Calculated properties

Calculations on CsInS2 [R-3m] with DFT-LDA yield an electron effective mass of 0.19 mₑ.
Calculations on monoclinic Ga2Si2S5O [Cm] with r²SCAN+D3(BJ)-ATM yield an electron effective mass of 0.54 mₑ.
With rev-vdW-DF2, we obtain for AlBNP [C2/m] (at 10 GPa) an electron effective mass of 0.46 mₑ.
With DFT (PBEsol), we obtain for trigonal Hf6N6TeS2 [P-31m] an electron effective mass of 0.42 mₑ.
Calculations on triclinic C20H10N2 [P-1] (at 4.5 GPa) with r²SCAN+D4 yield an electron effective mass of 1.93 mₑ.
With r2SCAN meta-GGA, we obtain for scheelite-type YVO4 (-1.5% uniaxial strain along [001]) (remark: doubtful) an electron effective mass of 3.22 mₑ.
With TM, we obtain for rhombohedral MgB2GeO6 [R-3] (+3% shear strain between [1-100] and [0001]) an electron effective mass of 1.06 mₑ.
Calculations on triclinic C4H4GaI3N2 [P-1] (-3.6% biaxial strain in the (010) plane) with r²SCAN+D3(BJ) (remark: doubtful) yield an electron effective mass of 3.91 mₑ.
With mBEEF, we obtain for trigonal GeP2O6F2 [P-3] (on the lattice of TiP2O6F2) an electron effective mass of 0.81 mₑ.
Calculations on monoclinic PbBi2Te2Se2 [P2/m] (-1.5% uniaxial strain along [100]) with rev-vdW-DF2 (remark: doubtful: the gap is so narrow that the bands may be inverted) yield an electron effective mass of 0.13 mₑ.
Calculations on rhombohedral Pb2Cd2S3Se [R3m] with DFT (PBEsol) yield an electron effective mass of 0.22 mₑ.
Calculations on rhombohedral BaMgC2N4 [R-3m] with mBEEF yield an electron effective mass of 0.76 mₑ.
Calculations on cubic Cs2NaNF6 [Fm-3m] (at 6 GPa) with r2SCAN meta-GGA yield an electron effective mass of 1.57 mₑ.
With HSE06+D3(BJ), we obtain for C7H5Br2NO2 [P-1] (remark: doubtful) an electron effective mass of 5.02 mₑ.
Calculations on monoclinic rubidium vanadium chloride RbVCl6 [C2/m] with DFT (PBEsol) yield an electron effective mass of 1.86 mₑ.
With r2SCAN meta-GGA, we obtain for LuGa2Al4P7 [Imm2] (at 2 GPa) an electron effective mass of 1.94 mₑ.
With r²SCAN+D3(BJ), we obtain for C10H8N2S2 [P21/c] (at 1 GPa) an electron effective mass of 1.38 mₑ.
With HSEsol, we obtain for monoclinic Si2HCl5 [P21/c] (at 1 GPa) an electron effective mass of 1.90 mₑ.
With DFT (PBEsol), we obtain for triclinic C14H18Br2At2N2 [P-1] (at 3 GPa) (remark: doubtful) an electron effective mass of 3.67 mₑ.
With HSE06+D3(BJ), we obtain for monoclinic C6H3F3 [C2/c] (at 1.5 GPa) an electron effective mass of 2.69 mₑ.
Calculations on orthorhombic magnesium mercury telluride MgHgTe2 [Pmn21] with rSCAN yield an electron effective mass of 0.10 mₑ.
With mBJ, we obtain for PbAl2ZrO6 [P4/mmm] (remark: doubtful) an electron effective mass of 0.92 mₑ.
Calculations on rhombohedral indium bismuth selenide InBiSe2 [R3m] (+0.5% uniaxial strain along [1-100]) with r²SCAN+rVV10 yield an electron effective mass of 0.22 mₑ.
With DFT (PBEsol), we obtain for monoclinic Sc3InGa2Al4Sb10 [C2] an electron effective mass of 0.31 mₑ.
With r²SCAN+rVV10, we obtain for cubic zirconium titanium oxide Zr3TiO8 [P-43m] (at 7.5 GPa) (remark: doubtful) an electron effective mass of 1.98 mₑ.
Calculations on monoclinic niobium tin sulfide Nb2Sn3S10 [C2/m] (+3% shear strain between [010] and [100]) with r²SCAN+D3(BJ) yield an electron effective mass of 0.97 mₑ.
Calculations on monoclinic BaSrGeAs2 [P21] (-0.75% biaxial strain in the (001) plane) with DFT (PBEsol) yield an electron effective mass of 0.44 mₑ.
With r²SCAN+rVV10, we obtain for BN [P-6m2] (+2% uniaxial strain along [1-100]) (remark: doubtful) an electron effective mass of 0.73 mₑ.
Calculations on ZrS2 [P63mc] (+0.5% biaxial strain in the (0001) plane) with rev-vdW-DF2 yield an electron effective mass of 0.67 mₑ.
Calculations on trigonal barium zirconium vanadium oxide BaZrV2O8 [P-3m1] with DFT (PBEsol) yield an electron effective mass of 1.07 mₑ.
Calculations on BaYLiSSe2 [Cmcm] with AM05 yield an electron effective mass of 0.44 mₑ.
With DFT (PBEsol), we obtain for Ac2CrAlO6 [P4/mmm] (remark: not the ground state) an electron effective mass of 0.68 mₑ.